First-principles data

Within rev-vdW-DF2, NH2NH coadsorbed with acac on Ru(0001) (acac preadsorbed at 2.5 nm⁻²) (1.59 nm² cell, acac: acetylacetonate) (remark: this method missed its lab check on clean surfaces) is found to have a formation energy referenced to gas-phase NH3 and H2 of 0.60 eV.
Within r2SCAN+rVV10//rev-vdW-DF2, MoO2NCl adsorbed on Mo/N-terminated β-Mo2N(001) (remark: the same calculation in rev-vdW-DF2 missed its lab check) is found to have an E_f [Mo(s)/HCl(g)/NH3(g)/H2O(g)/H2(g) references] of -4.02 eV.
Within r2SCAN+rVV10//rev-vdW-DF2, Ru(cyclo[C(CHCH3)CHCHCHCH])(EtCp) adsorbed on Al-terminated RuAl(100) (remark: the same calculation in rev-vdW-DF2 missed its lab check; a bond is so stretched that an adsorbate may be little more than its pieces) is found to have a ΔE_f (vs. Ru(s), CH4(g), H2(g)) of 14.55 eV.
Within r2SCAN+rVV10//rev-vdW-DF2, Cl-precovered Mo(110) (8.9 Cl per nm²) with adsorbed OH (1.12 nm² cell) (remark: the same calculation in rev-vdW-DF2 missed its lab check on clean surfaces; the layer rearranges into a higher form than its reference, and a lower one may exist) is found to have a formation energy referenced to gas-phase H2O and H2 of -0.86 eV and a shift in adsorption energy vs. the clean surface (positive if weaker) of 0.70 eV.
Within hybrid DFT (HSE06), an interstitial N2 molecule in amorphous Ga-Zn oxide (Ga:Zn = 1:1) (at a site beside a void where it rests at charge 0 as an N2 molecule, with N bonded to no metal, and N bonded to no metal, Fermi level at the conduction band minimum, against N2 gas) (remark: a learned potential made the glass; not checked against measurements; without dispersion; one site in one model) is found to have a formation energy in charge state 0 of 0.95 eV.
an H2O impurity (one molecule, intact or as two OH) in amorphous InGaZnO4 from a 270 K/ps quench (at a site beside a void where it rests at charge 0 as two hydroxyls, with O bonded to Ga at 2.04 Å, In at 2.15 Å, In at 2.27 Å, and O bonded to Zn at 2.00 Å, In at 2.22 Å, In at 2.35 Å, Fermi level at the conduction band minimum, against water vapour) was studied in DD-PBE0 (remark: a learned potential made the glass; not checked against measurements, and a related check on crystals missed; without dispersion; one site in one model), where its formation energy in charge state 0 equals -1.35 eV.
CHCHCCHCH surface species on a NiSi2(111) slab with silicon termination was studied in r2SCAN+rVV10//rev-vdW-DF2 (remark: the same calculation in rev-vdW-DF2 missed its lab check), where its formation energy referenced to gas-phase CH4 and H2 equals 6.28 eV.
H(ads) on Ir(111) with an existing NH coverage of 5.8 nm⁻² (1.03 nm² cell) was studied in optB88-vdW//rev-vdW-DF2 (remark: the same calculation in rev-vdW-DF2 missed its lab check on clean surfaces), where its formation energy relative to H2(g) equals -0.46 eV and its shift in adsorption energy vs. the clean surface (positive if weaker) equals 0.01 eV.
N_O in amorphous In-Zn oxide (In:Zn = 1:1) (at an O site originally bonded to In at 2.08 Å, In at 2.09 Å, In at 2.26 Å, In at 2.33 Å, Fermi level at the conduction band minimum, against ½N2 and ½O2) was studied in HSE06 (relaxed in HSE06) (remark: a learned potential made the glass; not checked against measurements, and a related check on crystals missed; one site in one model; includes a lasting rearrangement of the glass), where its formation energy in charge state -1 equals 4.49 eV.
Within optB88-vdW//rev-vdW-DF2, TiNI(ads) on TiN(100) with N/Ti termination (remark: the same calculation in rev-vdW-DF2 missed its lab check) is found to have an energy of formation from Ti(s), HI(g), NH3(g) and H2(g) of -2.07 eV.
Within HSE06 (relaxed in HSE06), F_O in amorphous In-Zn oxide (In:Zn = 5:1) (at an O site originally bonded to Zn at 1.93 Å, In at 2.10 Å, In at 2.14 Å, Fermi level at the conduction band minimum, against ½F2 and ½O2) (remark: a learned potential made the glass; not checked against measurements; one site in one model) is found to have a formation energy in charge state +1 of -2.05 eV.
Within RPBE//rev-vdW-DF2, CHCHCH adsorbed on Si-terminated C54-TiSi2(111) (remark: the same calculation in rev-vdW-DF2 missed its lab check) is found to have a formation energy referenced to gas-phase CH4 and H2 of 4.01 eV.
CH2CC adsorbed on Al/Ni-terminated NiAl(110) was studied in rev-vdW-DF2 (remark: this method missed its lab check), where its formation energy referenced to gas-phase CH4 and H2 equals 4.37 eV.
Within r2SCAN+rVV10//rev-vdW-DF2, AlH3F on Rh(111) (remark: the same calculation in rev-vdW-DF2 missed its lab check; the slab's lower magnetic state isn't used) is found to have a ΔE_f (vs. Al(s), HF(g), H2(g)) of -5.04 eV.
F at an interstitial site in amorphous In-Ga-Zn oxide (In:Ga:Zn = 1:3:2 at. ratio) (at a site where it rests at charge -1 as a fluoride ion, with F bonded to Zn at 1.97 Å, Zn at 2.03 Å, Zn at 2.15 Å, Fermi level at the conduction band minimum, against ½F2) was studied in DD-PBE0 (remark: a learned potential made the glass; not checked against measurements; one site in one model), where its formation energy in charge state -1 equals -3.67 eV.
N vacancy close to the Si(001)/Si4O5N2 interface (2.1 Å into the amorphous Si4O5N2 from interface 1, at a site bonded to 3 Si, Fermi level at the VBM of Si, against N2 molecules) was studied in hybrid DFT (HSE06) (remark: one site in one model; the defect moves or rebonds away from this site; not checked against measurements), where its defect formation energy in charge state +1 equals 2.99 eV.
adsorbed B2 on Si-terminated tetragonal WSi2(112) was studied in optB88-vdW//rev-vdW-DF2 (remark: the same calculation in rev-vdW-DF2 missed its lab check), where its formation energy referenced to gas-phase BH3 and H2 equals -1.02 eV.
SiH3SiH2 adsorbed on Si-terminated ZrSi2(021) (axes c < a < b) was studied in r2SCAN+rVV10//rev-vdW-DF2 (remark: the same calculation in rev-vdW-DF2 missed its lab check), where its formation energy referenced to gas-phase SiH4 and H2 equals -1.31 eV.
Cl_O in amorphous In-Ga-Zn-O (In:Ga:Zn = 1:3:6) (at an O site originally bonded to Ga at 1.83 Å, Zn at 1.94 Å, Zn at 1.94 Å, Zn at 2.40 Å, Fermi level at the conduction band minimum, against ½Cl2 and ½O2) was studied in DD-PBE0 (remark: a learned potential made the glass; not checked against measurements; one site in one model; includes a lasting rearrangement of the glass), where its formation energy in charge state -1 equals 3.35 eV.
Within RPBE//rev-vdW-DF2, CHNH2(ads) on CoAl(110) with Al/Co termination (remark: the same calculation in rev-vdW-DF2 missed its lab check; some starts fell apart, so it may be short-lived) is found to have a formation energy E_f with respect to gaseous CH4, NH3 and H2 of 1.71 eV.
N on O's site in amorphous In-Ga-Zn oxide (In:Ga:Zn = 2:1:1) (at an O site originally bonded to Ga at 1.83 Å, Ga at 1.84 Å, Zn at 2.03 Å, Fermi level at the conduction band minimum, against ½N2 and ½O2) was studied in HISS (remark: a learned potential made the glass; not checked against measurements, and a related check on crystals missed; a single hole may be bound too weakly; one site in one model), where its formation energy in charge state 0 equals 4.96 eV.
Within RPBE//rev-vdW-DF2, CH3CNCH3 adsorbed on Si-terminated IrSi(011) (axes b < a < c) (remark: the same calculation in rev-vdW-DF2 missed its lab check) is found to have a formation energy E_f with respect to gaseous CH4, NH3 and H2 of 3.07 eV.
Within DFT (r2SCAN), interstitial O in amorphous In-Ga-Zn oxide (In:Ga:Zn = 2:3:1) (at a site where it rests at charge 0 as a peroxide ion, with O bonded to In at 2.13 Å, In at 2.19 Å, and O bonded to Ga at 2.00 Å, Zn at 2.01 Å, Fermi level at the conduction band minimum, against ½O2) (remark: a learned potential made the glass; not checked against measurements, and a related check on crystals missed; one site in one model) is found to have a formation energy in charge state 0 of 0.87 eV and a formation energy in charge state -2 of -0.57 eV.
Within DD-PBE0, F at an interstitial site in amorphous In-Ga-Zn oxide (In:Ga:Zn = 2:1:2 at. ratio) (at a site where it rests at charge -1 as a fluoride ion, with F bonded to Zn at 2.06 Å, In at 2.10 Å, Zn at 2.14 Å, Fermi level at the conduction band minimum, against ½F2) (remark: a learned potential made the glass; not checked against measurements; one site in one model; includes a lasting rearrangement of the glass) is found to have a formation energy in charge state -1 of -3.24 eV.
atomic H adsorbed on Ni/Si-terminated NiSi(111) precovered with 2.6 H per nm² (1.54 nm² cell) was studied in RPBE//rev-vdW-DF2 (remark: the same calculation in rev-vdW-DF2 missed its lab check on clean surfaces; the layer rearranges into a higher form than its reference, and a lower one may exist), where its formation energy relative to H2(g) equals -0.09 eV.
Within r2SCAN+rVV10//rev-vdW-DF2, SiN(C(CH3)(NCH3))(CH3)(ads) on Cu(111) (remark: the same calculation in rev-vdW-DF2 missed its lab check) is found to have a formation energy w.r.t. CH4(g) + NH3(g) + SiH4(g) + H2(g) of 3.95 eV.
Within HISS, interstitial O near the interface of amorphous HfO2 on amorphous In3GaZn2O8 (2.8 Å into the amorphous HfO2 from interface 1, bonded to 3 Hf + 1 O at charge +2, bonded to 3 Hf at charge -2, Fermi level at the VBM of amorphous In3GaZn2O8, against O2 molecules) (remark: one site in one model; the defect moves or rebonds away from this site; a charge may be bound only by the small cell; not checked against measurements) is found to have a defect formation energy in charge state +1 of 0.72 eV.
Within rev-vdW-DF2, AlClF surface species on an Al3Ti(110) slab with aluminum termination (remark: this method missed its lab check) is found to have an energy of formation from Al(s), HCl(g), HF(g) and H2(g) of -3.67 eV.
CH3NCH adsorbed on W(110) was studied in rev-vdW-DF2 (remark: this method missed its lab check), where its formation energy E_f with respect to gaseous CH4, NH3 and H2 equals 0.31 eV.
molecular O2 trapped interstitially in an amorphous In/Ga/Zn oxide, In:Ga:Zn = 5:1:3 (at a site beside a void where it rests at charge 0 as a triplet O2 molecule, with O bonded to Zn at 2.47 Å, In at 2.64 Å, and O bonded to Zn at 2.40 Å, Fermi level at the conduction band minimum, against O2 gas) was studied in DD-PBE0 (remark: a learned potential made the glass; not checked against measurements, and a related check on crystals missed; without dispersion; one site in one model; includes a lasting rearrangement of the glass), where its formation energy in charge state -1 equals 0.51 eV.
Within RPBE//rev-vdW-DF2, C2H5(ads) on Al3Sc(111) with Al/Sc termination (remark: the same calculation in rev-vdW-DF2 missed its lab check) is found to have a formation energy referenced to gas-phase CH4 and H2 of 1.70 eV.